Computed values

an N dangling bond (backed by two Si and one Al) with added F near the interface of Si3N4 on the polar faces of Al0.25Ga0.75N, 1.1 Å into the amorphous Si3N4 from interface 1, the metal face, (0001), of Al0.25Ga0.75N against Si3N4
functional: HSE06 hybrid DFT
remark: one site in one model; the passivant doesn't stay bonded at the defect; the defect moves or rebonds away from this site; this method missed its lab check
isotropic part of the 14N hyperfine tensor at the atom with the largest spin, charge state -1: 42.5 MHz